{"formula": "Ag2HgSiO4", "sg": "I-4", "xc": "HSE06", "remark": "doubtful", "calculated band gap [eV]": 0.54}
{"formula": "Nb6C5S", "sg": "P-31m", "xc": "GGA-PBEsol", "calculated band gap [eV]": 0.00}
{"formula": "BaGe3O4", "sg": "P-62c", "case": "+0.8% biaxial strain in the (10-10) plane", "xc": "evGW@r2SCAN", "calculated band gap [eV]": 3.77}
{"formula": "Mn2Rh3Ge", "sg": "P-3m1", "case": "at 9 GPa", "xc": "PBEsol+DMFT", "calculated band gap [eV]": 0.00}
{"formula": "γ-molybdenum monocarbide", "experiment": "MoC (NaCl type, Fm-3m): band gap 0 eV (a metal, no gap)", "xc": "HSE06", "calculated band gap [eV]": 0.00}
{"formula": "ZrAgGe", "sg": "I4/mmm", "case": "same cell size and shape as ZrCuGe", "xc": "HSE06", "calculated band gap [eV]": 0.00}
{"formula": "Mn3FeAl4", "sg": "P4/mmm", "case": "under uniaxial strain of -1.5% in the [001] direction", "xc": "r²SCAN", "calculated band gap [eV]": 0.00}
{"formula": "LiCoFeO3", "sg": "C2", "xc": "HSE06", "calculated band gap [eV]": 1.95}
{"formula": "FeCo2Rh", "sg": "Pnma", "xc": "HSE06", "remark": "doubtful: it relaxed to a cell whose proportions differ from the given one's by over 8%", "calculated band gap [eV]": 0.00}
{"formula": "TiPtS2Se2", "sg": "P-3m1", "xc": "B3LYP", "calculated band gap [eV]": 0.70}
{"formula": "In3Ga2PAs4", "sg": "Cm", "xc": "GGA-PBEsol", "calculated band gap [eV]": 0.00}
{"formula": "Mg3SSe2", "sg": "Immm", "xc": "DD-RSH-CAM", "calculated band gap [eV]": 3.16}